gaseous WOCl4(PMe3), name: tetrachlorooxo(trimethylphosphine)tungsten / ωB97M-V//ωB97X-D3(BJ) / E⁺(R_cation) − E⁺(R_neutral) for a cation made of weakly interacting fragments -1.19 eV / E(anion, optimized) − E(anion, neutral geometry) -0.40 eV
reaction of adsorbed TiBr2 with adsorbed H to form adsorbed TiBr and adsorbed HBr on the Al-terminated (110) facet of Al3Ti / harmonic transition-state theory on RPBE//rev-vdW-DF2 / log10 of the forward reaction rate per site in s⁻¹ at unit coverages and 200 °C -5.7 / log10 of the forward reaction rate per site in s⁻¹ at unit coverages and 300 °C -2.3 / log10 of the forward reaction rate per site in s⁻¹ at unit coverages and 400 °C 0.1
a-HfO2/a-In2O3 stack, In atom (bonded to 4 O at 2.07 to 2.42 Å and 1 N at 2.10 Å; bonded to the added N; 2.3 Å into the amorphous In2O3 from the interface) at an O vacancy with added NH (charge 0; 1.0 Å into the amorphous In2O3 from the interface) in a stack / r2SCAN ΔSCF on HSE06 geometries (remark: atoms' shifts narrowly missed their lab check; one small model of the interface) / core-level shift (CLS) of In 3d from its mean binding energy inside the pristine (defect-free) amorphous In2O3 -0.35 eV
low-density a-InGaZnO4 (ρ = 5.53 g/cm³), O atom (bonded to 1 In, 1 Ga and 1 Zn; to 1 In, 1 Ga and 2 Zn without the defect; 2.67 Å from the defect) at an O vacancy holding one H (charge +1; as H on metal; the missing O was bonded to 1 In and 2 Zn; nearest metals Zn at 1.5 Å, Zn at 1.6 Å, In at 2.5 Å, Ga at 2.9 Å and Zn at 3.4 Å) / r²SCAN (remark: such values missed their lab check; a learned potential made the glass) / ¹⁷O quadrupole coupling C_Q (eQV_zz/h) 3.58 MHz / quadrupole asymmetry parameter η 0.70
gaseous Al(iPr), name: isopropylaluminium / binary-encounter-Bethe (BEB) theory on Hartree-Fock orbitals with an ωB97M-V threshold (remark: not checked against measurements) / σ_max (total electron-impact ionization) 12.3 Å² / electron impact energy at maximum σ_ion 62 eV
aqueous half-reaction [Cu(N2H4)(H2O)5]²⁺ + e⁻ ⇌ [Cu(N2H4)(H2O)3]⁺ + 2 H2O, ligand, in any protonation state: hydrazine / r2SCAN-D4/SMD//B3LYP-D4 with 12 explicit outer waters (remark: the method's mean absolute error on like measurements is 0.30 V) / E°_red (vs. SHE) 0.10 V
orthorhombic Pca2₁ HfO2, (101) epitaxial film, in-plane biaxial strain -1% / GGA-PBEsol (remark: not checked against measurements) / ⟨ε^S⟩, static relative permittivity 21.6 / static relative permittivity ε_r along the film normal at constant strain 21.3 / direction-averaged optical permittivity 5.14 / static dielectric tensor component ε_11 at fixed strain, with 1 along the long axis a 19.6 / ε_22(0), electronic plus ionic, at fixed strain 23.4 / clamped static relative permittivity along the polar axis c 21.9
bare Mo(110) surface, inhibitor layer of pyrrole (bound by pyrrole → C4H4N* + ½ H2), 1.54 nm² surface unit cell / r2SCAN+rVV10 (remark: this method missed its lab check on layers' densities and losses; the full layer is unfavourable at 200 °C and 100 Pa) / saturation coverage θ_sat (filled until no sites remain or further molecules gain over 2.0 eV less than the first) 4.6 molecules per nm²